First-principles data

[DFT-HSE06] wurtzite AlN [P63mc], Hf on Al's site next to a vacancy of Al, charge +1, spin 3/2, about Cs symmetry, nucleus: Al with 4 N at 1.85 to 1.89 Å, 3.82 Å from the atom with the most spin, mean of 2 alike (remark: the ground state is unsure): quadrupole coupling eQVzz/h of ²⁷Al = -5.93 MHz, field-gradient asymmetry η = 0.34, net spin on the atom (in its Voronoi cell) = 0.000 electrons, net s spin on the atom (in its PAW sphere) = -0.003 electrons, net p spin on the atom (in its PAW sphere) = -0.004 electrons, net d spin on the atom (in its PAW sphere) = 0.004 electrons